DFT results

La₂AlSi [Amm2], (010)-plane biaxial strain: -1.5% | PET-OMat-S (machine-learned potential) | strain energy per atom: 3.582 meV per atom | average in-plane stress (tensile positive): -1.420 GPa
ordered Hg₀.₃₇₅Zn₀.₆₂₅S₀.₇₅Te₀.₂₅ [P3m1], -0.5% uniaxial strain parallel to [0001] | PBEsol | strain energy per atom: 0.165 meV per atom | σ (uniaxial, tension positive): -0.447 GPa
Cs₂YScSe₄ [P3̄m1], (112̄0)-plane biaxial strain: +3.6% | r2SCAN | strain energy per atom: 19.12 meV per atom | average in-plane stress (tensile positive): 2.695 GPa
ordered Hg₀.₄Cd₀.₆Se₀.₈Te₀.₂ [Imm2], (100)-plane biaxial strain: +1% | r2SCAN | strain energy per atom: 1.233 meV per atom | average in-plane stress (tensile positive): 0.734 GPa
Sn₂GeSe₆, nanosheet, -1% equibiaxial in-plane strain | PBEsol+D3(BJ) | strain energy per atom: 2.411 meV per atom | mean normal membrane stress (tension positive): -0.970 N/m
27H-SiC [P3m1], -0.5% biaxial strain in the (0001) plane | Tersoff (force field) | strain energy per atom: 0.920 meV per atom | average in-plane stress (tensile positive): -3.030 GPa
BaMg₂AgSi [I4mm], (001)-plane biaxial strain: +3% | r2SCAN | strain energy per atom: 9.917 meV per atom | average in-plane stress (tensile positive): 2.118 GPa
antifluorite Mg₂C, +1% uniaxial strain parallel to [111] | PET-OMat-S (machine-learned potential) | strain energy per atom: 0.373 meV per atom | σ (uniaxial, tension positive): 0.904 GPa
CuAuSn [I4/mmm], (001)-plane biaxial strain: +3% | PBEsol (remark: doubtful) | strain energy per atom: 9.490 meV per atom
Fe₄AlSi₃ [P4/mmm], (100)-plane biaxial strain: -2.4% | MS-PBEl | strain energy per atom: 22.52 meV per atom | average in-plane stress (tensile positive): -14.71 GPa
L10 TiIr, -2.4% uniaxial strain parallel to [001] | PET-OMat-S (machine-learned potential) | strain energy per atom: 5.667 meV per atom | σ (uniaxial, tension positive): -4.855 GPa
Au₂InBi₂ [P2₁/m], +1.6% (100) biaxial strain, out-of-plane dimension fixed | PBEsol | strain energy per atom: 6.510 meV per atom | average in-plane stress (tensile positive): 2.476 GPa